Within PBE+D3(BJ), an isolated sheet of orthorhombic MoSeTe (Pmma, orthorhombic) (1 monolayer) is found to have an electron affinity (EA) of 3.8 eV.